First-principles data

Crystal & Space group & Method & Remark & Mixing energy relative to Ga5Al3N3As5 and Ga5Al3N3Sb5 in the P3m1 structure [meV atom⁻¹] \\
\hline
Ga5Al3N3SbAs4 & P3m1 & PBE+D2 & doubtful: it includes the strain energy of another functional's geometry & 14.58 \\